First-principles data

1. monoclinic HIRb (C2/m, #12): r2SCAN+rVV10 electron eff. mass (18° off the (100) normal) 0.56 m₀, electron effective mass along the b axis 0.73 m₀, effective mass m_n* for electrons 18° away from the c axis 1.8 m₀
2. C9H7NaO7 (P-1): r2SCAN+rVV10 electron effective mass at 3° from the b axis 5.1 m₀, electron effective mass m_e* at 17° from the (001) normal 30 m₀, electron eff. mass (23° off the (100) normal) 36 m₀
3. monoclinic AuPS2 (Pm, #6): r2SCAN+rVV10 electron effective mass along the b axis 0.17 m₀, electron eff. mass (3° off the (100) normal) 0.78 m₀, effective mass m_n* for electrons 3° away from the c axis 1.1 m₀
4. BaAl2O4 (Ama2): DFT-r2SCAN electron effective mass along [001] 0.43 m₀, electron effective mass along the b axis 0.50 m₀, electron effective mass along [100] 0.50 m₀
5. trigonal AgF6Mg (P-31c, #163): DFT-r2SCAN m_e* (∥ ab) 15 m₀, electron effective mass along [001] 9.3 m₀
6. hexagonal BiK2Rb (P-6m2, #187): r2SCAN+rVV10 m_e* (∥ ab) 0.14 m₀, electron effective mass along [001] 0.10 m₀
7. Rb2TbSbTe4 (P2/m): r2SCAN+rVV10 electron effective mass along the b axis 0.15 m₀, effective electron mass at 5° to the a direction 0.30 m₀, electron effective mass m_e* at 5° from the (001) normal 0.64 m₀
8. AlAsS3 (C2/m): r2SCAN+rVV10 electron effective mass along the b axis 0.15 m₀, electron eff. mass (3° off the (100) normal) 0.89 m₀, effective mass m_n* for electrons 3° away from the c axis 4.6 m₀
9. SrMn5Cl12 (C2/m): r2SCAN+U+rVV10 electron effective mass along the b axis 1.4 m₀, electron effective mass along [100] 1.4 m₀
10. tetragonal BaO10 (P4/mmm, #123): r2SCAN+rVV10 m_e* (∥ ab) 4.1 m₀
11. monoclinic Ac2LiO6Tc (P2_1/c, #14): DFT-r2SCAN effective mass m_n* for electrons 13° away from the c axis 4.6 m₀, electron effective mass along the b axis 7.3 m₀, electron eff. mass (13° off the (100) normal) 7.9 m₀
12. monoclinic C7H8Cl3N (P2_1/c, #14): r2SCAN+rVV10 electron effective mass m_e* at 15° from the (001) normal 5.6 m₀, electron effective mass along the b axis 8.8 m₀, effective electron mass at 15° to the a direction 15 m₀
13. LaAs3O9 (C2221): DFT-r2SCAN electron effective mass along [100] 0.59 m₀, electron effective mass along [001] 0.69 m₀, electron effective mass along the b axis 0.79 m₀
14. CaMnSiO4 (Pnma): r2SCAN+U electron effective mass along the b axis 0.48 m₀, electron effective mass along [001] 0.48 m₀, electron effective mass along [100] 0.50 m₀
15. Li2Tl2GeTe4 (Fmm2): r2SCAN+rVV10 electron effective mass along the b axis 0.31 m₀, electron effective mass along [001] 0.40 m₀, electron effective mass along [100] 0.49 m₀
16. triclinic C18H30N4S2 (P-1, #2): r2SCAN+rVV10 effective mass m_n* for electrons 2° away from [1−10] 0.93 m₀, effective mass m_n* for electrons 22° away from [110] 4.3 m₀, electron effective mass m_e* at 2° from the (001) normal 16 m₀